compound & symmetry & case & method & result \\
\hline
Ni0.5Fe1.5B & I4/mcm & random alloy & r2SCAN & ΔE$_{mix}$ 27.1 meV/atom; regular-solution coefficient of the mixing energy 0.217 eV per shared site; net spin magnetic moment per atom 1.21 μ_B/atom; ρ$_{calc}$ 7.62 g/cm³; unit-cell volume increase over the Vegard value 0.2 % \\
AgPSe(100) & Pnma & top layer Se, then Ag & r2SCAN & isotropic surface stress f (tensile positive) 0.3 N/m \\